DFT results

Compound  Symmetry  System  Functional  Remark  net magnetic moment μ [μB per atom]
Sc₃VO₄Br₄  Fmm2, orthorhombic  pressurized to 6 GPa  vdW-DF2  -  0.17
intermetallic CrRh₄  I4/m, tetragonal  -  DFT-PBEsol  -  0.26
CdCo₃Ge₂ (cadmium cobalt germanide)  P6/mmm, hexagonal  -  r2SCAN+rVV10  -  0.54
intermetallic CrPt₄Pd  Pmmm, orthorhombic  -  hybrid DFT (HSE06)  -  0.31
RhCu2  P-62m  -  hybrid DFT (HSE06)  -  0.25
Zr₂Cu₃Si (zirconium copper silicide)  R3̄m, rhombohedral  -  DFT-PBEsol  -  0.25
Ti₅Mn₃Ge₄ (titanium manganese germanide)  C2/m, monoclinic  -  DFT (LDA)  -  0.30
EuMnCoP2  I-4m2  -  MS-B86bl  -  1.36
TaCo2Ni  P4/mmm  on the lattice of TaRh2Ni  DFT-PBEsol  -  0.21
MnFe₂ZnN (manganese iron zinc nitride)  P4/mmm, tetragonal  under biaxial strain of +2% in the (110) plane  PBEsol+SOC  -  1.40
intermetallic FeIr₄  R3̄m, rhombohedral  -  WC  -  0.50
intermetallic Co₂Fe  C2/c, monoclinic  ε_[010] = -1.2%, uniaxial  DFT-PBEsol  -  1.86
intermetallic MnPb₂  I4/mcm, tetragonal  -  DFT (r2SCAN)  -  0.00
PtCoNi₂Si₂ (platinum cobalt nickel silicide)  P4mm, tetragonal  with the lattice vectors of PtPdNi₂Si₂  rev-vdW-DF2  -  0.02
L10 MnNi  P4/mmm  -  DFT-PBEsol  -  2.15
L12 NiPt₃  -  -  DFT (r2SCAN)  doubtful  0.45